Calculated properties

The (110) surface of LiCaCoH6 (F-43m) (9.4 Å film) was studied in DFT (PBEsol), where its ionisation energy equals 4.79 eV.
the Tl4InBr5 (110) surface (I4/m) (22.0 Å film) was studied in HISS+SOC, where its ionisation energy equals 5.65 eV.
the CuZnAs (11-20) surface (P63mc) (8.2 Å film) was studied in r2SCAN meta-GGA, where its ionisation energy equals 4.69 eV.
the chalcopyrite CuGaTe2 (110) surface (8.5 Å film) was studied in HSE06 hybrid DFT, where its ionisation energy equals 5.26 eV.
Within r2SCAN meta-GGA, the SrSnS2 (110) surface (Pmn21) (11.7 Å film) is found to have an ionisation energy of 3.44 eV.
Within r2SCAN+rVV10, the MgCd4Se2Te3 (010) surface (Cm) (4.5 Å film) is found to have an ionisation energy of 5.91 eV.
Within r2SCAN+D3(BJ)-ATM+SOC, a 2D slab of ordered InSe0.5S0.5 (Pmn21) (3 layers) is found to have an ionisation energy of 5.96 eV.
Within r2SCAN meta-GGA, the USeTe (110) surface (Pnma) (3.7 Å film) is found to have an ionisation energy of 5.44 eV.
Within HISS, the (11-20) surface of MnPbTeO6 (P312) (5.1 Å film) (remark: not the ground state) is found to have an ionisation energy of 8.14 eV.
the Sr2GeNAs (010) surface (P21/m) (5.9 Å film) was studied in DFT-LDA, where its ionisation energy equals 2.98 eV.
The (001) surface of CsHg2GaSe4 (I222) (9.1 Å film) was studied in DFT-LDA, where its ionisation energy equals 5.66 eV.
Within r2SCAN meta-GGA, the BaAl2Te4 (100) surface (P4/nbm) (8.4 Å film) is found to have an ionisation energy of 5.81 eV.
Within r2SCAN meta-GGA, the (11-20) surface of GaAl3AsSb3 (P3m1) (4.3 Å film) is found to have an ionisation energy of 5.59 eV.
the KLiZnTe2 (100) surface (I-4m2) (4.3 Å film) was studied in DFT (PBEsol), where its ionisation energy equals 4.60 eV.
the CaAg2S2 (11-20) surface (P-3m1) (4.1 Å film) was studied in DFT (PBEsol), where its ionisation energy equals 4.68 eV.
Within DFT (PBEsol), the Tl2ZnSnSe4 (100) surface (I-42m) (12.0 Å film) is found to have an ionisation energy of 5.53 eV.
Within DFT (PBEsol), the CoAsO4 (110) surface (Imma) (8.0 Å film) is found to have an ionisation energy of 6.00 eV.
The (100) surface of Cs2NiH4 (I4/mmm) (15.2 Å film) was studied in HSEsol, where its ionisation energy equals 4.15 eV.
the GaTaO4 (010) surface (Pbcn) (11.6 Å film) was studied in r2SCAN meta-GGA, where its ionisation energy equals 7.33 eV.
Within HSE06 hybrid DFT, a sheet of SbBO3 is found to have an ionisation energy of 6.77 eV.
Within r2SCAN+D3(BJ), a sheet of ZrSeTe (P63mc) (1 layer) is found to have an ionisation energy of 5.01 eV.
Within DFT (PBEsol), the Ga2AlSb3 (10-10) surface (P63mc) (3.7 Å film) is found to have an ionisation energy of 5.04 eV.
Within r2SCAN+rVV10, the TlCdSbBr6 (11-20) surface (P312) (7.1 Å film) is found to have an ionisation energy of 6.98 eV.
Within r2SCAN meta-GGA, the Fr2ScInCl6 (110) surface (Fm-3m) (15.4 Å film) is found to have an ionisation energy of 6.01 eV.